- B at the Σ3 (111)[1-10] symmetric tilt grain boundary in bcc Mo, interstitial, 1.45 solute atoms per nm²: r2SCAN + Landauer transport (remark: this method missed its lab check on pure metals' clean boundaries) specific resistance added to the clean boundary's -0.003 fΩ m², specific resistance 0.782 fΩ m², mean electron reflection probability 48.6 %, Landauer conductance per area 0.6220 ×10¹⁵ S/m²